the InBiGaAlSb4(100) surface (I-4) (slab thickness = 9.6 Å) was studied in PBEsol (remark: doubtful: the cell's symmetry or starting geometry may have kept it from a lower structure), where its valence band maximum below the vacuum level equals 4.5 eV.